BaCuTe2O7 (Ama2) was studied in DFT-r2SCAN, where its thermal expansion coefficient along the a axis at 300 K equals 5.3 ppm/K, its thermal expansion coefficient along the b axis at 300 K equals 15.4 ppm/K and its c-axis CTE at 300 K equals 9.1 ppm/K.
Within DFT-r2SCAN, SrN₂ (I4/mmm, tetragonal) is found to have a thermal expansion coefficient along the a axis at 300 K of 22.0 ppm/K, a thermal expansion coefficient along the b axis at 300 K of 22.0 ppm/K and a c-axis CTE at 300 K of 9.5 ppm/K.